A15 Mo3Al in Pm-3n by LDA => density of electronic states g(E) within roughly 0.4 eV on either side of the Fermi level 0.456 states/eV per atom
A15 V₃Ge, Sn replacing Ge (Sn_Ge), 1 in 8 by HSE12s => density of electronic states g(E) within roughly 0.4 eV on either side of the Fermi level 0.811 states/eV per atom
Sr-Ru-Sn compound Sr₃Ru₄Sn₄ in I4̄2m, tetragonal, neutral Sr interstitial (Srᵢ), 33-atom cell by GAM => density of electronic states g(E) within roughly 0.4 eV on either side of the Fermi level 0.708 states/eV per atom
Zr-Ir-Co compound ZrIrCo₄ in F4̄3m, cubic, neutral Ir vacancy (V_Ir), 24-atom cell by vdW-DF => density of electronic states g(E) within roughly 0.4 eV on either side of the Fermi level 1.312 states/eV per atom, electron spin polarization in an energy window around EF -53.58 %, total spin moment ms of the cell 22.51 μB, largest local spin magnetic moment μ_spin 1.449 μB
rock-salt InP in Fm-3m, Te substituting for P, 1 in 27 by optB88-vdW (remark: doubtful) => density of electronic states g(E) within roughly 0.4 eV on either side of the Fermi level 0.424 states/eV per atom
Nb3In in Pm-3n, Zr substituting for In, 1 in 8 by mBEEF => density of electronic states g(E) within roughly 0.4 eV on either side of the Fermi level 1.140 states/eV per atom
PdNF in P1̄, triclinic by WC => density of electronic states g(E) within roughly 0.4 eV on either side of the Fermi level 0.311 states/eV per atom
Sc₃FeSi₃ (scandium iron silicide) in C2/m, monoclinic by AM05 => density of electronic states g(E) within roughly 0.4 eV on either side of the Fermi level 0.669 states/eV per atom
ZrNi₂Te₃ (zirconium nickel telluride) in P2₁/m, monoclinic by r²SCAN+D3(BJ) => density of electronic states g(E) within roughly 0.4 eV on either side of the Fermi level 0.770 states/eV per atom
MoB₃ (molybdenum boride) in R3̄m, rhombohedral, S replacing B (S_B), 1 in 24 by HISS => density of electronic states g(E) within roughly 0.4 eV on either side of the Fermi level 0.158 states/eV per atom
La-Ti-Bi compound La₃TiBi₅ in P6₃/mcm, hexagonal, Ca replacing La (Ca_La), 1 in 12 by r²SCAN+SOC => density of electronic states g(E) within roughly 0.4 eV on either side of the Fermi level 0.354 states/eV per atom
Y3AgGa12 in P4/mmm by TM => density of electronic states g(E) within roughly 0.4 eV on either side of the Fermi level 0.340 states/eV per atom